Calculated properties

RPBE at r2SCAN's lattice run on alpha-Al2O3 (space group R-3c), La on Al's site next to interstitial O, charge +1, C1 symmetry, local vibrational mode: the only one, mainly a stretch of O-O (remark: its lab check passed, but had no case like this) finished: harmonic frequency ω = 1081 cm^-1
r²SCAN run on heavily hydrogen-doped SnO2 (P42/mnm) with 1.04% oxygen-site substitution (5.7×10²⁰ cm⁻³), periodic array of neutral dopants, at the undoped r2SCAN lattice, no spin-orbit coupling (remark: not checked against measurements) finished: Fermi level relative to the conduction band minimum in the rigid-band model of the undoped host with the same number of electrons = 0.899 eV, electronic density of states at EF from the undoped band structure, rigidly filled with the same number of conduction electrons = 1.2e+21 per eV per cm³
ωB97M-V//ωB97X-D3(BJ) run on the gas-phase dissociation C2F3I → CFICF + F, parent molecule: trifluoroiodoethylene (remark: not checked against measurements) finished: bond cleavage energy at 0 K = 5.45 eV
RPBE//rev-vdW-DF2 run on W(CH2)(CH3)5 on Si-terminated tetragonal WSi2(112) (remark: the same calculation in rev-vdW-DF2 missed its lab check; some starts fell apart, so it may be short-lived) finished: formation energy with W(s), CH4(g) and H2(g) as reference states = 7.80 eV
HISS run on •Si≡C3 defect near the Al2O3/4H-SiC(0001) interface, 0.8 Å into the 4H-SiC from interface 1, the Si face, (0001), of 4H-SiC against Al2O3, total charge 0, reaction: Si• + HF → Si-F + H (remark: one path at one site in one model; a route with other bond changes is lower; not checked against measurements) finished: transition-state energy relative to the isolated neutral dangling bond and gas-phase HF = 0.75 eV
B2GP-PLYP-D3(BJ)//ωB97X-D3(BJ) run on gas-phase ion-pair formation e⁻ + PMe2(iPr) → PMe(iPr)⁺ + CH3⁻ + e⁻ (remark: not checked against measurements) finished: thermochemical threshold at 0 K = 10.48 eV
RPBE on r2SCAN+rVV10 geometries run on one Ni atom on free-standing pristine monolayer h-BN (remark: not checked against measurements) finished: ΔE‡ for passage through the sheet, relative to the landing site = 4.95 eV
r²SCAN run on amorphous 1:3:6 indium-gallium-zinc oxide, O atom (bonded to 1 In and 3 Zn at 2.01 to 2.23 Å), defect-free, quenched sample 2 (remark: such values missed their lab check; a learned potential made the glass) finished: ¹⁷O NMR quadrupolar coupling parameter C_Q = -2.63 MHz, asymmetry parameter η of the electric field gradient tensor = 0.53
transition-state theory on r2SCAN+rVV10 run on clean W(110), reaction Mo(CO)6 → Mo(CO)5* + CO* at a full inhibitor layer of trimethylamine (bound by NMe3 → C3H8N* + ½ H2; 3.4 per nm²), 1.48 nm² cell, gas at 10 Pa (remark: not checked against measurements; from a constrained structure, not a true saddle; other bonds change too; the inhibitors move aside, over an unknown barrier; the top may be a constrained point on the way into the layer; with estimated vibrations) finished: Ea(from adsorbed state, 250 °C) in the Arrhenius rate law = 0.54 eV, log10 A (s⁻¹), reaction from the adsorbed state, 250 °C = 10.4, log10 of the rate constant from the adsorbed state in s⁻¹ at 250 °C = 5.1, common logarithm of the rate coefficient for the reverse process (per second) at 250 °C = -31.2, log10 of the reaction probability per surface collision at 250 °C = -7.6
PW6B95-D3(BJ)//ωB97X-D3(BJ) run on TiF4 + Al(CH3)2Cl → TiClF3 + Al(CH3)2F (gas-phase ligand exchange) (remark: not checked against measurements) finished: 298 K reaction enthalpy = 2.1 kJ/mol
rev-vdW-DF2 run on gaseous Ru(C5Me5)2, from the crystal with space group Cmce, 2 formula units per primitive cell, hypothetical packing copied from the Fe analogue finished: electric dipole moment = 0.00 D, lowest harmonic vibrational frequency = 13 cm^-1, average Ru-C bond distance = 2.184 Å
PBEsol ΔSCF on r2SCAN+rVV10 geometries run on hydroxylated α-cristobalite SiO2(101) (single silanols, 4.9 OH/nm²), C atom (in C9H17N2Zr; bonded to 3 H and N; one of 4 alike) of the adsorbed product of the step O-H* + ZrCp(NMe2)3 → O-Zr(C5H5)(NMe2)2* + HNMe2, coverage 0.61 per nm² (remark: its lab check passed, but had no case like this; the product may have lower forms) finished: C 1s core-level binding energy (CLBE, from the surface's pre-adsorption vacuum level, aligned to one measured peak) = 291.15 eV
PBE0-D3(BJ) run on gas-phase reaction PMe2(NH2) → PMe2 + NH2 finished: P-L bond length in the reactant (L = leaving ligand, bound through N) = 1.705 Å, Σ(Wiberg-Mayer bond orders) to the leaving ligand = 0.95, relaxed bond force constant k_relaxed for the bond that dissociates = 343 N/m, total Bader charge of the departing ligand in the reactant complex = -0.71 e, electronic bond dissociation energy without fragment relaxation = 350 kJ/mol
LC-ωPBE-D3(BJ)/SMD//B3LYP-D4 run on In–N bond cleavage in InCl2(H2O)-NH2 (a cluster model of InN) by HCl in aqueous solution, 3 further explicit waters, etchant at 1 mol/L, its parts already together, a path on which the metal first binds the new group (remark: this method missed its lab check; includes the metal's uptake of water; the metal may hold too few waters) finished: ΔG(separated reactants → reactant complex) at 25 °C = -52.7 kJ/mol, Gibbs free energy of the first transition state (In-Cl bond formation) relative to the separated reactants at 25 °C = -28.2 kJ/mol, G_rel of the intermediate after coordination of a new non-water ligand to the metal and before bond cleavage (25 °C, reference: separated reactants) = -58.7 kJ/mol, Gibbs free energy of TS2 (In–N bond cleavage) relative to the separated reactants at 25 °C = -7.9 kJ/mol, ΔG(separated reactants → product complex) at 25 °C = -42.4 kJ/mol
r²SCAN run on interstitial F at the Si-terminated CoSi2(111) ∥ N-terminated WC-prototype TaN(0001) coincidence interface, most stable interstitial site, one solute atom per 0.86 nm², matched at 7:12 surface cells, rotated by 10.9°, TaN strained by -2.2% and -2.2% (remark: not checked against measurements; an idealized interface, with no sites tried inside the TaN; a lower structure may exist; the clean interface may be only metastable) finished: segregation energy referenced to an interstitial site in bulk CoSi2 (negative values favor segregation) = -1.95 eV
r²SCAN run on amorphous InGaZnO4, O atom (bonded to 2 In and 1 Ga; 3.46 Å from the defect) at an O vacancy (charge +2; the missing O was bonded to 2 In and 1 Ga; nearest metals Ga at 2.1 Å, In at 2.5 Å, In at 2.5 Å, Ga at 2.6 Å and Ga at 3.3 Å) (remark: such values missed their lab check; a learned potential made the glass) finished: ¹⁷O NMR quadrupolar coupling parameter C_Q = 5.57 MHz, asymmetry parameter η of the electric field gradient tensor = 0.62
r2SCAN with HSE06 band edges run on diamond (C), substitutional zinc (Zn_C) (remark: such peaks were too low in GaN) finished: free-to-bound emission peak (radiative electron capture, initial q = 0) = 3.06 eV
DD-PBE0 on HSE06 geometries run on β-Ga2O3 (space group C2/m, No. 12), cobalt incorporated on the gallium sublattice (Co_Ga), charge -1, spin 3/2, on the Ga site with 6 O at a mean 2.00 Å, about Cs symmetry, nucleus: O with 2 Ga at 1.80 to 1.89 Å and 1 Co at 2.05 Å, 2.05 Å from the atom with the most spin, mean of 2 alike (remark: the sign means little, as η is near 1) finished: ¹⁷O CQ = -4.41 MHz
HSE06 on r2SCAN geometries run on amorphous oxide of In and Zn in the atomic ratio 1:3, Zn atom (bonded to 5 O at 1.95 to 2.39 Å), defect-free, quenched sample 1 (remark: such values missed their lab check; a learned potential made the glass) finished: ⁶⁷Zn quadrupole coupling constant (C_Q) = -16.3 MHz
optB88-vdW//rev-vdW-DF2 run on dissociation of SiIN(C(CH3)(NCH3))(CH3)* into Me-amd* and SiI* on the Si-terminated (011) surface of MnP-type RhSi (axes b < a < c), Me-amd: N,N'-dimethylacetamidinate (remark: not checked against measurements) finished: reaction energy for separately adsorbed reactants and products = 0.39 eV
RPBE//r2SCAN+rVV10 run on bare Ru(0001), reaction triazole → C2H2N3* + H* (by C-H scission; triazole = 1,2,4-triazole), 1.01 nm² cell (remark: r2SCAN+rVV10 missed its lab check on barriers) finished: transition-state energy relative to the adsorbed state = -0.18 eV, energy of the transition state with respect to the separated reactants = -0.01 eV
HSE06 on r2SCAN geometries run on amorphous 2:1:2 indium-gallium-zinc oxide, O atom (neighbours Ga at 1.85 Å (which has 3 O), Zn at 2.13 Å (5 O), Zn at 2.14 Å (5 O), In at 2.26 Å (5 O); 2.87 Å from the defect) at an O vacancy (charge +1; the missing O was bonded to 2 In, 1 Ga and 1 Zn; nearest metals Ga at 1.8 Å, Zn at 1.9 Å, In at 2.7 Å, In at 2.7 Å and Zn at 3.3 Å) (remark: not checked against measurements; a learned potential made the glass; this form is never the stable one in HSE06) finished: ¹⁷O Fermi contact term = -31.8 MHz, ¹⁷O hyperfine principal value (smallest in magnitude) = -23.4 MHz, oxygen-17 principal hyperfine parameter A of intermediate magnitude = -23.5 MHz, largest-magnitude principal value of the ¹⁷O hyperfine tensor = -48.4 MHz
ωB97X-D3(BJ) run on gaseous Ga(SMe)3⁻, doublet, anion of: tris(methanethiolato)gallium finished: shortest Ga–S bond length (central atom to ligand) = 2.299 Å, longest Ga–S distance from the central atom to a ligand = 2.316 Å, minimum S-Ga-S angle = 104 °, max. bond angle S-Ga-S = 108 °
scalar-relativistic PBE0 run on free pair of neutral neon and aluminum atoms, lowest electronic state found, relative to the separate atoms (remark: not checked against measurements) finished: interaction potential at an internuclear distance of 0.1 Å = 9781.7 eV, interaction potential at an internuclear distance of 0.15 Å = 5084.9 eV, interaction potential at an internuclear distance of 0.2 Å = 3059.1 eV, interaction potential at an internuclear distance of 0.25 Å = 1957.0 eV, interaction potential at an internuclear distance of 0.3 Å = 1298.1 eV, interaction potential at an internuclear distance of 0.35 Å = 891.2 eV
r²SCAN run on Si (space group Fd-3m, No. 227), ordered alloy with Bi substituting for 1 of 16 Si atoms, neutral Si15Bi cell of symmetry F-43m, in shear on (111) along [11-2], other stresses relaxed finished: change in volume when sheared to 1.4% strain = 0.0 %, change in volume when sheared to 3.5% strain = 0.0 %, change in volume when sheared to 7% strain = -0.1 %, change in volume when sheared to 10.5% strain = -0.3 %, change in volume when sheared to 14% strain = -0.6 %, change in volume when sheared to 17.5% strain = -1.0 %
r2SCAN+rVV10//rev-vdW-DF2 run on the reaction MoOI* → MoI* + O* on Si-terminated hexagonal MoSi2(10-11) (remark: this method puts whole depositions too far uphill) finished: reaction energy for separately adsorbed reactants and products = -0.10 eV
ωB97M-V without VV10//ωB97X-D3(BJ) run on gaseous WF5Cl, name: chloropentafluorotungsten (remark: not checked against measurements) finished: static electronic polarizability (αxx + αyy + αzz)/3 = 9.16 Å3
ωB97M-V//ωB97X-D3(BJ) run on gaseous HfF4(PH3), name: tetrafluoro(phosphine)hafnium finished: Hf 5d character of the added electron's orbital in the geometry-optimised anion = 29 %, H 1s character of the added electron's orbital in the geometry-optimised anion = 24 %, P 3p character of the added electron's orbital in the geometry-optimised anion = 18 %, Hf 6s character of the added electron's orbital in the geometry-optimised anion = 8 %, F 2p character of the added electron's orbital in the geometry-optimised anion = 4 %, fraction of the excess-electron orbital not spanned by the occupied free-atom shells at the anion equilibrium geometry = 15 %
harmonic transition-state theory on rev-vdW-DF2 run on Cp_ad → CHCHCHCHCH_ad reaction on the (110) face of Mo (remark: this method missed its lab check on barriers) finished: log10 of the rate constant of the forward reaction in s⁻¹ at 200 °C = 6.7, log10 of the rate constant of the forward reaction in s⁻¹ at 300 °C = 7.8, log10 of the rate constant of the forward reaction in s⁻¹ at 400 °C = 8.6, log10 kb(300 °C) in s⁻¹, backward reaction = 2.9
r²SCAN run on amorphous oxide of In and Zn in the atomic ratio 1:5, O atom (neighbours Zn at 1.97 Å (which has 4 O), Zn at 1.97 Å (4 O), Zn at 1.98 Å (4 O), Zn at 2.02 Å (4 O); 2.38 Å from the defect) at interstitial H (charge 0; as H on metal; nearest metals Zn at 1.7 Å, Zn at 1.7 Å, Zn at 2.6 Å, Zn at 2.8 Å and Zn at 2.9 Å) (remark: a learned potential made the glass; this form is never the stable one in HSE06) finished: integrated s spin density within the atom's PAW sphere = 0.006 electrons, p-orbital spin population in the atom's PAW sphere = 0.108 electrons
ωB97M-V//ωB97X-D3(BJ) run on gaseous WOF, name: fluorooxotungsten (remark: not checked against measurements) finished: ionisation energy (vertical) = 9.43 eV, adiabatic ionisation energy = 8.79 eV, EA (vertical) = 1.87 eV
rev-vdW-DF2 run on solid Al(C9H11F6N2O)(Me)2 (C9H11F6N2O has SMILES CN(C)CCN=C(C=C([O-])C(F)(F)F)C(F)(F)F), molecular crystal, space group P21/c, 4 formula units per primitive cell, hypothetical packing copied from the In analogue, an ordered model of a disordered crystal finished: shortest intermolecular d(Al···C) = 3.96 Å